Simulation summary

| Formula | System | Method | Remark | EB(Ti 2p3/2) (EF = 0, calibrated to one experimental line) [eV] |
|---|---|---|---|---|
| clean (111) surface of rhodium | Ti atom (in Cl2Ti; bonded to 2 Cl, and to 4 Rh of the surface) of the adsorbed product of the step TiCl3* → TiCl2* + Cl* (earlier: TiCl4 dissociates at its bond to Cl), coverage 1.01 per nm² | PBEsol ΔSCF on r2SCAN+rVV10 geometries | its lab check passed, but had no case like this; its calibration, in a metal, may not carry over; the product may have lower forms; less sure for a transition metal in a compound | 454.47 |